First-principles data

Crystal  Space group  Theory  net spin moment [Bohr magnetons per atom]
Mg2ZrSn  P4/nmm  r²SCAN  0.0